| crystal | case | method | interatomic distance of the newly created Zr-O bond in the reaction product [Å] | interatomic distance of the newly created N-Zn bond in the reaction product [Å] |
|---|---|---|---|---|
| adsorbate-free (10-10) surface of wurtzite-type ZnO | reaction Zr(NMe2)4 → Zr(NMe2)3* + NMe2* (dissociative adsorption), cell cross-section 1.34 nm² parallel to the surface | r2SCAN+rVV10 | 2.12 | 1.92 |